{"formula": "S substituting for Si at the Σ5 (210)[001] symmetric tilt grain boundary in fluorite NiSi2", "case": "one solute atom per 1.30 nm²", "xc": "r2SCAN", "remark": "not checked against measurements; the cut leaves faces that lie above the crystal's plain ones", "Rice-Wang change in the work of separation per solute atom (negative if embrittling) (solute at its most stable site on either fracture surface) [eV]": -1.70, "change in the work of separation per area (solute at its most stable site on either fracture surface) [J/m²]": -0.21, "free-surface segregation energy from a substitutional site in bulk NiSi2 (negative if bound) (solute at its most stable site on either fracture surface) [eV]": -2.81}
{"formula": "hcp Ru Σ7 (21-30)[0001] symmetrical tilt grain boundary with Ti impurity", "case": "one impurity atom per 0.61 nm²", "xc": "r2SCAN", "remark": "only its sign was checked against measurements; the host has moments that may be an artifact", "Rice-Wang change in the work of separation per solute atom (negative if embrittling) (solute left where the cleavage finds it) [eV]": 0.31, "change in the work of separation per area (solute left where the cleavage finds it) [J/m²]": 0.08}